Simulation summary

Formula	Space group	Functional	Modulus of rigidity (G) [GPa]	Young's modulus [GPa]
MnPt7	Fm-3m	r2SCAN	72	197
orthorhombic Ti₆Mn₅Al	Immm	r2SCAN	39	96
monoclinic TlBSe₃	Cc	r2SCAN+rVV10	13	34
tetragonal Sr₂TcO₄	I4/mmm	r2SCAN+rVV10	79	201
TiAl3-type Pd₃Tl	-	r2SCAN	41	114
Zr3Sn	Pm-3m	r2SCAN	41	109
triclinic MgGe₄V₂O₁₂	P1	r2SCAN+U	46	120
monoclinic Cs₃Hg₄	C2/m	r2SCAN+rVV10	5	11
monoclinic YCu₂ScTe₄	P2/m	r2SCAN+rVV10	26	66
hexagonal YV₆Ge₆	P6/mmm	r2SCAN	110	268
rhombohedral InGaO₃	R3̄	r2SCAN	81	214
triclinic Gd₃LuMo₆O₂₄	P1	r2SCAN	27	72
monoclinic ordered In₀.₇₅Al₀.₂₅N	Cm	r2SCAN+rVV10	67	176
antiperovskite Mn3RhN	Pm-3m	r2SCAN	93	233
monoclinic Sc₂Ni₂Ge	C2/c	r2SCAN	42	113
tetragonal Mg₃Pt₄Al	P4/mmm	r2SCAN	64	168